r2SCAN+rVV10 with HSE06 band edges predicts that the HfO₂(010) [Pbca]/rhombohedral GeSb₂Te₄(0001) heterojunction (remark: this method missed its lab check) has a conduction band offset (HfO₂ relative to GeSb₂Te₄) of 2.33 eV.
r2SCAN+rVV10 with HSE06 band edges gives the cubic BeS(110)/trigonal CaMg₂Bi₂(10-11) heterojunction (remark: this method missed its lab check) a conduction band offset (BeS relative to CaMg₂Bi₂) of -0.26 eV.
r2SCAN+rVV10 with HSE06 band edges predicts that the orthorhombic Bi₂O₂S(011)/tetragonal BaTiO₃(100) heterojunction (remark: this method missed its lab check) has a conduction band offset (Bi₂O₂S relative to BaTiO₃) of -0.99 eV.
r2SCAN+rVV10 with HSE06 band edges gives the orthorhombic TlI(001)/orthorhombic P(010) heterojunction (remark: this method missed its lab check) a conduction band offset (TlI relative to P) of 0.81 eV.
r2SCAN+rVV10 with HSE06 band edges predicts that the cubic Bi₄Si₃O₁₂(110)/cubic In₂O₃(110) heterojunction (remark: this method missed its lab check) has a conduction band offset (Bi₄Si₃O₁₂ relative to In₂O₃) of 2.85 eV.
r2SCAN+rVV10 with HSE06 band edges gives the orthorhombic Bi₂S₃(100)/tetragonal Cu₂HgGeS₄(001) heterojunction (remark: this method missed its lab check) a conduction band offset (Bi₂S₃ relative to Cu₂HgGeS₄) of -0.73 eV.
r2SCAN+rVV10 with HSE06 band edges gives the tetragonal Si₃Ge(210) [diamond structure (310)]/orthorhombic BiInO₃(100) heterojunction (remark: this method missed its lab check) a conduction band offset (Si₃Ge relative to BiInO₃) of -0.38 eV.
r2SCAN+rVV10 with HSE06 band edges gives the orthorhombic BaH₂(011)/cubic La₂O₃(110) heterojunction (remark: this method missed its lab check) a conduction band offset (BaH₂ relative to La₂O₃) of -0.30 eV.
hybrid DFT (HSE06) gives the chalcopyrite MgGeP₂(001)/tetragonal AlInP₂(001) [zincblende (100)] heterojunction, coincidence cell 2 (remark: not checked against measurements) a conduction band offset (MgGeP₂ relative to AlInP₂) of -0.10 eV.
r2SCAN+rVV10 with HSE06 band edges gives the trigonal SrMg₂Sb₂(0001)/tetragonal PbClF(001) heterojunction (remark: this method missed its lab check) a conduction band offset (SrMg₂Sb₂ relative to PbClF) of 0.82 eV.
r2SCAN+rVV10 with HSE06 band edges predicts that the orthorhombic MgB₇(010)/orthorhombic BaH₂(100) heterojunction (remark: this method missed its lab check) has a conduction band offset (MgB₇ relative to BaH₂) of -0.14 eV.
r2SCAN+rVV10 with HSE06 band edges gives the rhombohedral Sr₃P₂O₈(01-12)/cubic PbSe(110) heterojunction (remark: this method missed its lab check) a conduction band offset (Sr₃P₂O₈ relative to PbSe) of 4.00 eV.